crystal, symmetry, system, method, remark, result
triclinic Mg1 N1 Zr6, P-1, "Nb_Zr (14-fold site), 1 in 18", DFT-r2SCAN, -, substitution energy 0.6 eV
Ti3PdNi2, P4/mmm, -, HSEsol, -, calculated band gap 0.0 eV
Cd2HgTe3, P3m1, "neutral Cd vacancy (site 4 of 4), 36-atom cell, from the pure elements", PBEsol+D3(BJ), doubtful: it includes the strain energy of another functional's geometry, formation energy 2.5 eV
trigonal Ba1 Ga1 Ir1 O6, P312, -, vdW-DF2, -, density of states within about 0.4 eV of the Fermi level 0.610 states/eV per atom
monoclinic ordered Ge1.5Si2.5C3, Cm, "neutral V_Ge (next to 3 C), 42-atom cell", TASK, -, density of states within about 0.4 eV of the Fermi level 0.162 states/eV per atom
orthorhombic Al1 B4 Cr2 V1, Pmmm, -, DFT-r2SCAN, -, lattice constant a 2.936 Å; lattice constant b 2.944 Å; lattice constant c 8.064 Å
trigonal N7 Nb2 Ti3 W2, P3m1, "Pb_W (site 2 of 2), 12.5% Pb", DFT-r2SCAN, -, density of states within about 0.4 eV of the Fermi level 0.381 states/eV per atom
Ti2CdC, P63/mmc, "neutral Ti vacancy, 32-atom cell", DFT-r2SCAN, -, mean outward shift of the defect site's first shell of neighbours 0.092 Å; largest shift of a host atom 0.117 Å
Cr3Si, Pm-3n, -, HLE17, -, density of states within about 0.4 eV of the Fermi level 0.772 states/eV per atom
monoclinic ordered GaP0.25As0.5Sb0.25, Pm, -, optB88-vdW, -, calculated gap between filled and empty levels 0.105 eV
L12 Ni3Fe, Pm-3m, -, PBEsol+DMFT, -, largest lasting moment of a d shell in the paramagnet 2.559 μB; largest instantaneous moment of a d shell 2.772 μB
(100)-oriented orthorhombic K2 Pd1 S2 surface, Immm, 10.8 Å film, SCAN+rVV10, -, calculated smallest direct gap 0.844 eV
Ta2NiAl3, R-3m, "Si substituting for Al, 1 in 12", DFT-r2SCAN, -, lattice constant a 5.062 Å; lattice constant c 11.73 Å; mean distance from the doped site to its 6 nearest neighbours 2.481 Å; change in volume per atom -1.002 %
(101)-oriented tetragonal Ni1 Sb2 U1 surface, P4/nmm, 7.7 Å film, DFT-PBEsol, -, calculated band gap 0.0 eV
(11-20)-oriented hexagonal Be2 Hf1 surface, P6/mmm, 11.3 Å film, TM, -, work function 4.4 eV
(11-20)-oriented trigonal Al3 Cu1 Pd2 surface, P-3m1, 8.5 Å film, DFT-HSE06, -, work function 4.8 eV
(001)-oriented rock-salt ScAs surface, Fm-3m, 13.5 Å film, DFT (LDA), -, density of states within about 0.2 eV of the Fermi level 0.131 states/eV per atom
(100)-oriented monoclinic Al2 Ga2 Mn3 surface, C2/m, 4.0 Å film, DFT-PBEsol, -, density of states within about 0.2 eV of the Fermi level 0.907 states/eV per atom; spin polarisation near the Fermi level -7.25 %; largest spin moment on one atom 2.931 μB
monoclinic Ag1 O2 Sc1, C2/m, -, DFT-HSE06, -, onset of strong absorption (10 per μm) 4.230 eV; reflectance at 589 nm 15.02 %; refractive index at 589 nm 2.266; extinction coefficient at 589 nm 0.000; refractive index at 193 nm 2.054; extinction coefficient at 193 nm 1.048
Fe3Sn7, Im-3m, "neutral Sn-on-Fe antisite, 40-atom cell, Fe-rich", DFT-r2SCAN, -, formation energy -0.4 eV
rhombohedral Pt2 Rb1 S3, R-3m, -, DFT-PBEsol, -, electron effective mass 0.47 m_e
PtAu4Ag, Cmc21, "neutral Ag-on-Pt antisite, 36-atom cell", DFT-r2SCAN, -, density of states within about 0.4 eV of the Fermi level 0.311 states/eV per atom
Ag7Cu, Cmmm, "(100) surface, 15.5 Å film", DFT-HSE06, doubtful: it includes the strain energy of another functional's geometry, surface energy 0.9 J/m2
anti-Th3P4-type Y4Sb3, -, "Bi_Sb, 1 in 12", PET-OMAD-S (machine-learned potential), -, substitution energy 0.5 eV